Computed values

## CaLaRh2Al (space group No. 44)
r2SCAN results
elastic constant (C44): 20.2 GPa
elastic constant (C55): 24.2 GPa
elastic constant (C66): 33.7 GPa